Calculated properties

Within PBEsol ΔSCF on r2SCAN+rVV10 geometries, a Si atom (in ClH3NSi; bonded to H, N and Cl, and to O of the surface) of the adsorbed product of the step O-SiHCl2* + NH3 → O-SiHCl(NH2)* + HCl (earlier: SiHCl3 binds at O-H and loses Cl as HCl) on (101) surface of α-cristobalite SiO<sub>2</sub> with a single-silanol density of 4.9 nm⁻² (adsorbed at an areal density of 0.61/nm²) (remark: its lab check passed, but had no case like this; the product may have lower forms) is found to have a Si 2p3/2 binding energy (referenced to the vacuum level of the adsorbate-free surface, calibrated to one measured line) of 108.29 eV and a Si 2p3/2 binding energy shift relative to the substrate peak of -0.11 eV.

A surface Si atom (bonded to 2 Si and Ge, and to Al of the adsorbate; level with the adsorbate-free surface's top heavy atom) beside the adsorbed product of the step Si-H* + AlMe2(OiPr) → Si-AlMe(OiPr)* + CH4 on Si<sub>0.5</sub>Ge<sub>0.5</sub>(100)(2×1) surface with one hydrogen atom bonded to each end of every dimer (adsorbed at an areal density of 0.82/nm²) was studied in PBEsol ΔSCF on r2SCAN+rVV10 geometries (remark: its lab check passed, but had no case like this; one random arrangement of the alloy; the product may have lower forms), where its Si 2p3/2 binding energy (referenced to the vacuum level of the adsorbate-free surface, calibrated to one measured line) equals 103.85 eV and its Si 2p3/2 binding energy shift relative to the substrate peak equals -0.24 eV.